[r2SCAN ΔSCF on r2SCAN+rVV10 geometries] amorphous InGaZnO4 with 6.9 OH per nm², surface Ga atom (bonded to 3 O, and to N of the adsorbate; 1.2 Å below the adsorbate-free surface's top heavy atom) beside the adsorbed product of the step O-Zr(NEtMe)3* + H2O → O-Zr(NEtMe)2(OH)* + HNEtMe (earlier: Zr(NEtMe)4 binds at O-H and loses NEtMe as HNEtMe), coverage 0.86 per nm² (remark: its lab check passed, but had no case like this; one small patch, and a learned potential made the glass; the surface is metastable, as it has a lower form; the product may have lower forms): Ga 2p3/2 CLS relative to the substrate component = 0.34 eV, Ga 2p3/2 XPS shift due to initial-state effects, measured from the substrate's own peak = 0.28 eV, Ga 2p3/2 core-level shift from the substrate line (final-state part only) = 0.06 eV